Crystal & Symmetry & Method & Remark & Energy of mixing from HfRhGe and HfRhSi in the P-62m structure [meV/atom] \\
\hline
Hf3Rh3Si2Ge & P-6 & DFT (LDA) & doubtful: it includes the strain energy of another functional's geometry & -9.231 \\